Computed values

When L21 Fe₂VSn is calculated with r2SCAN, the 450 nm reflectance is 54 %, the 550 nm reflectance is 54 %, the 633 nm reflectance is 54 % and the 650 nm reflectance is 54 %.